{"formula": "Al2InBNP3", "sg": "Cm", "xc": "LAK", "remark": "doubtful: it includes the strain energy of another functional's geometry", "energy of mixing from Al3BNP3 and In3BNP3 in the Cm structure [meV/atom]": -82.73}